DFT results

According to r2SCAN+rVV10, Cu₂CrS₄ (P4̄2m) has a shear modulus of 19 GPa and a Young's modulus of 47 GPa.

According to r2SCAN meta-GGA, Sm₃Rh₈Sn₄ (Fm3̄m) has a ρ of 10.40 g cm⁻³, a decomposition energy (negative if stable) of 34 meV atom⁻¹ and a density of states at the Fermi energy of 0.48 per eV per atom.